When magnesium silicon nitride in P3m1, trigonal is calculated with r²SCAN, the ρ is 3.090 g/cc, the average nearest-neighbor distance ⟨dNN⟩ is 1.778 angstrom, the lattice constant a is 3.082 angstrom, the lattice parameter c is 5.251 angstrom and the avg. 1NN shell distance (Si site) is 1.633 angstrom. In the lab, MgSiN2 (Pna21) shows a density of 3140 kg/m³ (ceramic, 300 K).

When Sc2HfTe4 in Cmmm, orthorhombic is calculated with GGA-PBEsol, the E_form is -1.07 eV per atom.

When MgBiSbF8 in Cm, monoclinic is calculated with rVV10 (remark: doubtful), the hole effective mass (harmonic mean over directions) is 2.135 m₀.

When ScHf2N3 in P-3m1, trigonal is calculated with r²SCAN, the E_form is -2.04 eV per atom.

When Sn3C2Ge in Imm2, orthorhombic is calculated with MACE-MPA-0 (machine-learned potential), the E_form is 0.61 eV per atom.

We ran SG4 on ZrWMoN2 in Cc, monoclinic and found that its average volume per atom is 12.0 Å³/atom.

When W3NbC4 in P-6m2, hexagonal is calculated with HISS, the computed band-gap energy is 0.00 eV.

We ran r2SCAN+rVV10 on Hf2S3Se in Pm, monoclinic (remark: without LO-TO splitting) and found that its ω_max(Γ) is 325 1/cm.